DFT results

35 nm Si with [P] = 4×10²⁰ cm⁻³ on a background of [B] = 4×10¹⁸ cm⁻³ (anneal: 1220 °C, 0.001 s)
functional: VASP (r2SCAN) with the Fermi model
dopant drive-in: 5.02 nm
R_sheet: 147 Ω/sq
junction abruptness: 0.768 nm/decade
active doping level at the surface: 28.8 10¹⁹ cm⁻³

ThOI₂ [C2/m]
functional: r2SCAN+rVV10
net magnetization: 0.00 μB/atom

Cs₂PdP₂ [Cmcm]
functional: r2SCAN+rVV10
volume per atom: 31.1 Å³/atom

Rh₂InTe [P4/nmm]
functional: PBE
formation enthalpy: -0.27 eV per atom

CrIr [Pmma], (100)-oriented surface, spin polarization neglected
functional: r²SCAN
surface energy γ: 2.67 J/m2

TiTeSe [C2/m]
functional: r2SCAN+D4
density ρ: 5.59 g cm⁻³
energy relative to the most stable decomposition products: -3 meV per atom
total DOS at the Fermi energy: 0.26 per eV per atom
expt.: TiTeSe (CdI2 type, P-3m1): density = 5.79 g/cm³ (X-ray diffraction)

GeS [Pca21]
functional: rev-vdW-DF2
net magnetization: 0.00 μB/atom

TiN electrode on 2.57-nm-thick HfO₂ and 0.4-nm-thick SiO₂ with 2 scandium atom(s) in the capping plane, 3 oxygen-plane and 4 contact-plane sites unoccupied, and 1 oxygen atom(s) in the second plane
functional: our DFT code (PBE)
threshold voltage (Vt): 0.477 V
log₁₀ Jg: -6.64 A/cm²
channel sheet density Ns: 3.64 10¹²/cm²
effective work function (EWF): 4.68 eV
work of separation W_sep: 7.14 J/m2

GeSi₂O₆ [C2]
functional: r²SCAN
hole self-trapping energy: 0.77 eV
depth of the in-gap state of the self-trapped hole: 2.17 eV

LiBi2Te4 [R-3m]
functional: r²SCAN
formation enthalpy: -0.37 eV per atom

ζ′-Au₅Sn
functional: PBE
density ρ: 16.14 g cm⁻³
energy relative to the most stable decomposition products: 16 meV per atom
E_coh per atom: 3.11 eV per atom
total DOS at the Fermi energy: 0.30 per eV per atom
expt.: density = 17.08 g/cm³ (ζ', hcp)

Ag3PSe4 [Pmn21], interstitial H
functional: r2SCAN, against HSE06's band edges
donor energy level below the bottom of the conduction band: 0.60 eV
acceptor level of interstitial hydrogen above the valence-band maximum: 0.80 eV
deepest defect level measured from the nearest band edge: 0.60 eV